At the DFT (PBE) level, Fe2O in Pn-3m shows a maximum local magnetic moment of 2.66 μB, a magnetisation μ0M of 1.79 T, an absolute spin polarisation at the Fermi level of 74 % and an energy of the lowest non-ferromagnetic order relative to the ferromagnetic state of 133.1 meV per magnetic atom.